First-principles data

YTaO4 (Cmc21) was studied in PBEsol, where its lowest zone-center optical phonon frequency (negative if imaginary) equals 69.89 cm^-1, its mean clamped-ion dielectric constant equals 4.874 and its n∞ (orientational average) equals 2.208.